Simulation summary

Formula, Case, Method, Remark, Shortest bond length O-Ti [Å], Longest bond length O-Ti [Å], Bond length O-Mo (to the adsorbate) [Å]
clean (101)-oriented anatase-type TiO2 surface, "surface O atom (bonded to 3 Ti, and to Mo of the adsorbate; 0.1 Å below the adsorbate-free surface's top heavy atom) beside intact adsorbed MoF6, at a coverage of 0.86/nm²", r2SCAN+rVV10, "at best metastable, as a reacted form is lower", 2.11, 2.37, 2.07